Calculated properties

Task: estimate the optB86b-vdW result for WS₂ (5 ML, AbA BcB AbA BaB AcA stacking) (site order: bottom to top, uppercase = anion) (remark: not checked against measurements).
Answer: valence-band maximum (VBM) vs. vacuum above the slab -5.368 eV and EC − E_vac,top -4.267 eV

Q: What does rev-vdW-DF2 with spin-orbit coupling give for a 5-layer stack of MoS2 in AbA CaC AbA BaB AbA stacking (site order: bottom to top, uppercase = anion) (remark: not checked against measurements)?
A: The vacuum-aligned VBM at Γ (upper-side vacuum) is -5.550 eV, the share of the VBM partial charge density in layer 1 from the bottom is 5 %, the share of the VBM partial charge density in layer 2 from the bottom is 23 %, the share of the VBM partial charge density in layer 3 from the bottom is 39 %, the share of the VBM partial charge density in layer 4 from the bottom is 27 % and the share of the VBM partial charge density in layer 5 from the bottom is 6 %.